DFT results

Formula & Symmetry & Case & Theory & Remark & Result \\
\hline
hafnium titanate (HfTiO$_4$) & Pmn2$_1$, orthorhombic & at a pressure of 10 GPa & r2SCAN & - & computed min. direct gap 2.644 eV \\
C54 titanium disilicide & - & +2.4% strain applied along the [010] axis & PW91 & doubtful: the average over energy may be far from the value at the Fermi level itself, and can even change the other way & near-Fermi-level density of states (DOS, window half-width ≈ 0.2 eV) 0.381 states/eV per atom \\